CrSi (P213): calculated and measured properties

Formation energy
- calculated, r²SCAN0: 0.112 eV/atom
- calculated, BEEF-vdW, with its ensemble's spread: -0.261 eV/atom
- calculated, DFT (PBE): -0.286 eV/atom
- calculated, RPBE: -0.252 eV/atom
- calculated, DFT (LDA): -0.335 eV/atom
- calculated, BEEF-vdW: -0.261 eV/atom
- calculated, DFT (r2SCAN): -0.168 eV/atom
- calculated, SCAN: -0.165 eV/atom
- calculated, hybrid DFT (HSE06): 0.007 eV/atom
- calculated, HSEsol: -0.083 eV/atom
- calculated, DFT (PBEsol): -0.366 eV/atom
- calculated, PET-OMATPES (a learned potential that was trained on r²SCAN), at its own relaxed structure and not DFT's: -0.272 eV/atom
- calculated, PBE0: 0.004 eV/atom
- calculated, HSE06+D3: -0.136 eV/atom
- measured: -15 kcal/mol, or -0.325 eV/atom (formation enthalpy, 298 K)
- measured: -60.41 kJ/mol, or -0.31306 eV/atom (formation enthalpy, 298.15 K)
- measured: -53.3 kJ/mol, or -0.276 eV/atom (formation enthalpy, 298 K, Knudsen effusion mass spectrometry)

Young's modulus
- calculated, DFT (r2SCAN): 274 GPa
- calculated, DFT (PBE): 291 GPa
- calculated, PET-OMAD-S (machine-learned potential): 270.9 GPa
- calculated, DFT (PBEsol): 336 GPa
- measured: 269.78 GPa

Density
- calculated, DFT (PBEsol): 5.65 g/cm³
- calculated, DFT (PBE): 5.49 g/cm³
- calculated, r²SCANh: 5.33 g/cm³
- calculated, DFT (r2SCAN): 5.39 g/cm³
- measured: 5.44 g/cm³ (FeSi type)